First-principles data

Compound  Symmetry  Case  Method  Remark  Formation energy per atom [eV/atom]  experimental value
CoPtNiAl3  Amm2  -  LDA  doubtful: it includes the strain energy of another functional's geometry  -0.72  -
Mg3Sc3Tl2  Amm2, No. 38  -  MACE-MPA-0 (machine-learned potential)  -  -0.11  -
SnGe2Si3N8  C2  -  rSCAN  doubtful: it includes the strain energy of another functional's geometry  -0.52  -
3R-MoSSe  R3m, No. 160  -  PBE  doubtful: it includes the strain energy of another functional's geometry  -0.78  -
ZnSiO3  Cm  -  MACE-MPA-0 (machine-learned potential)  -  -2.12  ZnSiO3 (phase not stated): formation enthalpy = -1260 kJ/mol (298 K)
HfNbAlC  P-6m2  -  SevenNet-l3i5 (machine-learned potential)  -  -0.63  -
AsSiZr2  Pmn21, No. 31  -  PBEsol  -  -0.95  -
Al3AsP2  I-4m2, No. 119  -  PBEsol  doubtful: it includes the strain energy of another functional's geometry  -0.52  -
SeTe3W2  P3m1, No. 156  -  rev-vdW-DF2  doubtful: it includes the strain energy of another functional's geometry  -0.09  -
CHfNZr  P2/m, No. 10  P2/m ordering, 25% unlike pairs  SevenNet-l3i5 (machine-learned potential)  -  -1.40  -
Nb4SeTe7  Pm, No. 6  -  LDA  doubtful: it includes the strain energy of another functional's geometry  -0.48  -
Al4AsP3  Amm2, No. 38  -  r2SCAN  doubtful: it includes the strain energy of another functional's geometry  -0.72  -
As2KMg2Na  P4mm, No. 99  -  PET-OMAD-S (machine-learned potential)  -  -0.65  -
CoSi  P63/mmc  -  RPBE  doubtful: it includes the strain energy of another functional's geometry  0.16  CoSi (P213): formation enthalpy = -100 kJ/mol (298 K)
B4Co2FePd  Pm, No. 6  -  PBEsol  -  -0.34  -
Al2CuRu  P4/mmm, No. 123  -  PET-OMat-S (machine-learned potential)  -  -0.52  -
Ru2Al3  I4/mmm  -  LDA  -  -0.67  -
Au3In3N2Bi2  P4mm  -  PET-OMat-S (machine-learned potential)  -  0.48  -
As2BeSi  R3m, No. 160  -  PBEsol  -  -0.14  -
CrN3TiV  P3m1, No. 156  -  PBE  doubtful  -0.98  -
C6Si5Sn  P3m1, No. 156  -  TPSS  doubtful: it includes the strain energy of another functional's geometry  -0.09  -
AlGa2N4Sc  Cmmm, No. 65  -  PET-OMAD-S (machine-learned potential)  -  -0.93  -
CGeSiSn  P3m1, No. 156  -  LDA  doubtful: it includes the strain energy of another functional's geometry  0.52  -
WSiC2  P3m1  -  SevenNet-l3i5 (machine-learned potential)  -  0.16  -
tin(IV) sulfide  Fd-3m, No. 227  -  PBE  doubtful: it includes the strain energy of another functional's geometry  -0.35  SnS2 (P-3m1): formation enthalpy = -153.6 kJ/mol (298 K)
Ba3HfZrSnO9  Amm2  -  TPSS  doubtful: it includes the strain energy of another functional's geometry  -3.05  -
AlBiLaO6Sc  P4/n, No. 85  -  r2SCAN  doubtful: it includes the strain energy of another functional's geometry  -3.07  -
N3W2Zr  P-3m1, No. 164  -  PBE  -  -0.44  -
CGe2Si3  P3m1, No. 156  -  PET-OMat-S (machine-learned potential)  -  0.32  -
C3HfV4  P63/mmc, No. 194  -  PET-MAD-S 1.6 (machine-learned potential)  -  -0.51  -
Ba2ClFO  Cmme, No. 67  -  PBEsol  doubtful: it includes the strain energy of another functional's geometry  -2.98  -
LiPbSn  P63/mmc, No. 194  -  AM05  -  -0.11  -